YAu2In (P6_3/mmc, #194); LDA; density of states within about 0.2 eV of the Fermi level 0.489 states/eV per atom